r2SCAN meta-GGA gives RuRhPdPt (space group P4mm, No. 99) an energy of formation of -0.02 eV/atom.

r2SCAN meta-GGA gives PdPtAgSb (space group F4̄3m, No. 216) an energy of formation of -0.22 eV/atom.

r2SCAN+rVV10 predicts that Tl₃CePm₂S₆ (space group C2/m, No. 12) has an energy of formation of -1.69 eV/atom.

r2SCAN meta-GGA predicts that NaBiCr₂O₈ (space group I4̄m2, No. 119) has an energy of formation of -1.82 eV/atom.

r2SCAN meta-GGA gives IrPt₆Zn (space group C2/m, No. 12) an energy of formation of -0.12 eV/atom.

r2SCAN+rVV10 predicts that Sb(CH3)(N3)2 (space group P-1) has an energy of formation of 0.30 eV/atom.

r2SCAN+rVV10 predicts that TaV₂Se₄S₂ (space group P3m1, No. 156) has an energy of formation of -0.96 eV/atom.

r2SCAN meta-GGA gives La₃Pd₃Ge₈ (space group C2/m, No. 12) an energy of formation of -0.65 eV/atom.

r2SCAN meta-GGA gives Mg₈Ni₂Rh (space group C2/m, No. 12) an energy of formation of -0.13 eV/atom.

r2SCAN meta-GGA predicts that Ca₂VH₆ (space group Fm3̄m, No. 225) has an energy of formation of -0.54 eV/atom.

r2SCAN meta-GGA predicts that CsCm(SeO₄)₂ (space group P3̄, No. 147) has an energy of formation of -1.62 eV/atom.

r2SCAN+rVV10 gives RbNaAgSb (space group P2₁/m, No. 11) an energy of formation of -0.44 eV/atom.